DFT results

| formula | space group | system | method | remark | electron affinity [eV] | measured |
|---|---|---|---|---|---|---|
| GeSb2STe3 | R3m | sheet, 1 layer | LDA | doubtful | 4.7 | - |
| Li2ZnGeO4 | C2/m | (010) surface, 5.8 Å film | PBE+D3 | - | 3.4 | - |
| 1T-hafnium disulfide | P-3m1 | free-standing 2D crystal, 5-layer | optB86b-vdW | - | 5.4 | - |
| magnesium oxide | - | (001) surface plane, 12.6 Å slab | r2SCAN | - | 1.1 | MgO (Fm-3m): electron affinity 0.85 eV |
| CdI2-type platinum diselenide | - | free-standing 2D crystal, 2-layer | rev-vdW-DF2 | - | 4.6 | - |
| strontium hafnate | Pnma | (001) surface plane, 11.5 Å slab | r2SCAN | - | 1.7 | - |
| ordered ZnS0.5Se0.5 | P3m1 | (11-20) surface plane, 7.8 Å slab | HSE06@PBE | - | 3.2 | - |
| AsCd2PSe6 | R3 | free-standing 2D crystal, 2-layer | LDA | doubtful | 5.3 | - |
| Ga6SSe3Te2 | - | neutral Te-on-Se antisite (Te(Se)) (site 1 of 2) in a sheet, simulation box of 36 atoms | SCAN | doubtful | 3.7 | - |
| bismuth telluride | R-3m | free-standing 2D crystal, thickness 1 layer | r2SCAN+D4 | - | 4.3 | Bi2Te3 (R-3m): electron affinity 5.2 eV |
| CaF2HfO2 | R3m | (11-20) surface plane, 5.5 Å slab | HSE06@PBE | - | 2.2 | - |
| wurtzite mercury telluride | - | (10-10) surface plane, 12.0 Å slab | r2SCAN | - | 4.5 | HgTe (F-43m): electron affinity 5.5 eV |